Calculated properties

| formula | system | theory | result |
|---|---|---|---|
| reaction of SiH$_2$Cl$_2$ with CH$_3$C(O)OH to form SiH$_2$ClOC(CH$_3$)(O) and HCl in the gas phase | - | ωB97X-D3(BJ) | Si-O distance (new bond, first product) 1.69 Å; Mayer bond index for the Si-O bond formed in the first product 1.10; partial atomic charge (Hirshfeld) on Si in product 1 0.41 e; H-Cl distance (new bond, second product) 1.28 Å; Mayer bond index for the H-Cl bond formed in the second product 0.99 |
| the second transition state in the aqueous cleavage of the Si-O bond of Si(OH)3-OAl(OH)3⁻ (a cluster model of a silicate of Al) by acid hydrolysis with H3O⁺ | 3 further explicit waters, etchant at 1 mol/L, associative path; at this point: Si-O breaks and 2 H transfers | B3LYP-D4/C-PCM | silicon–oxygen separation along the bond to the leaving group 1.984 Å; absolute value of the imaginary frequency 242 cm⁻¹ |
| third intermediate in the aqueous cleavage of the Si-O bond of Si(NH2)2(OH)-OSiH3 (a cluster model of silicon oxynitride) by H3PO4 with H3O⁺ | 3 further explicit waters, etchant at 1 mol/L, its parts already together, associative path; at this point: adduct | B3LYP-D4/C-PCM | silicon–oxygen separation along the bond to the leaving group 1.619 Å |
| transition state in the aqueous cleavage of the Si-O bond of Si(C(CH3)3)(CH3)2-OSiH3 (a cluster model of a silylated oxide or low-k film) by water (helped by H3PO4) | 3 further explicit waters, etchant at 1 mol/L, direct path with no adduct; at this point: Si-O forms, Si-O breaks and 2 H transfers | B3LYP-D4/C-PCM | silicon–oxygen separation along the bond to the leaving group 2.327 Å; absolute value of the imaginary frequency 84 cm⁻¹; Si···O distance for the bond being formed 1.905 Å; forming bond–leaving group bond angle 171 deg |
| Si(OH)$_2$F-OSi(OH)$_3$ cluster (model for SiO$_2$) at the second transition state of aqueous Si-O bond cleavage by acid hydrolysis with H$_3$O⁺ | 1 further explicit water, etchant at 1 mol/L, associative path; at this point: H transfer | B3LYP-D4/C-PCM | silicon–oxygen separation along the bond to the leaving group 1.808 Å; absolute value of the imaginary frequency 461 cm⁻¹ |
| third transition state in the aqueous cleavage of the Si-O bond of Si(OH)$_2$F-OSi(OH)$_3$ (a cluster model of SiO$_2$) by water | 1 further explicit water, in pure water, associative path; at this point: Si-O breaks | B3LYP-D4/C-PCM | silicon–oxygen separation along the bond to the leaving group 2.220 Å; absolute value of the imaginary frequency 130 cm⁻¹ |
| intermediate in the aqueous cleavage of the Si-O bond of Si(OSiH3)(OH)2-OH (a cluster model of SiO2) by HO2⁻ (keeping its O-O bond) | 3 further explicit waters, etchant at 1 mol/L, associative path; at this point: adduct | B3LYP-D4/C-PCM | silicon–oxygen separation along the bond to the leaving group 1.680 Å |
| second reaction intermediate of aqueous-phase cleavage of Si(OH)F$_2$-OSiH$_3$, a SiO$_2$ cluster model, at the Si-O bond by the F⁻ anion | 4 further explicit waters, etchant at 1 mol/L, associative path; at this point: adduct | B3LYP-D4/C-PCM | silicon–oxygen separation along the bond to the leaving group 1.741 Å |
| the third transition state in the aqueous cleavage of the Si-O bond of SiF3-OSi(OH)3 (a cluster model of SiO2) by H3PO4 | no further explicit waters, etchant at 1 mol/L, associative path; at this point: Si-O breaks | B3LYP-D4/C-PCM | silicon–oxygen separation along the bond to the leaving group 2.203 Å; absolute value of the imaginary frequency 116 cm⁻¹ |
| product complex of the vapor-phase ligand redistribution SiH$_2$(OCH$_3$)$_2$ + AlH$_3$ → SiH$_3$OCH$_3$ + AlH$_2$(CH$_3$O) | singlet | ωB97X-D3(BJ) | Si–O distance (bond broken in the reaction) 1.96 Å; silicon-oxygen bond order from Mayer analysis for the bond that the reaction breaks 0.52; Al–H distance (bond broken in the reaction) 3.57 Å; aluminum-hydrogen bond order from Mayer analysis for the bond that the reaction breaks 0.00; silicon–hydrogen distance for the bond that the reaction forms 1.49 Å; Mayer bond order of the new Si–H bond made by the reaction 0.96 |
| first transition state in the aqueous cleavage of the Si-O bond of Si(OH)2-O in the ring Si(OH)2O(SiH2O)4 (a cluster model of SiO2) by HO2⁻ (keeping its O-O bond) | 3 further explicit waters, etchant at 1 mol/L, associative path; at this point: Si-O forms | B3LYP-D4/C-PCM | silicon–oxygen separation along the bond to the leaving group 1.649 Å; absolute value of the imaginary frequency 131 cm⁻¹; Si···O distance for the bond being formed 2.369 Å; forming bond–leaving group bond angle 82 deg |
| encounter complex in the gas-phase protolytic reaction of Si(OCH$_3$)$_2$(OH)$_2$ with H$_2$O yielding Si(OCH$_3$)(OH)$_3$ and CH$_3$OH | singlet | ωB97X-D3(BJ) | Si–O distance (bond broken in the reaction) 1.65 Å; silicon-oxygen bond order from Mayer analysis for the bond that the reaction breaks 1.09; H–O distance (bond broken in the reaction) 0.98 Å; hydrogen-oxygen bond order from Mayer analysis for the bond that the reaction breaks 0.97; silicon–oxygen distance for the bond that the reaction forms 3.40 Å; Mayer bond order of the new Si–O bond made by the reaction 0.04 |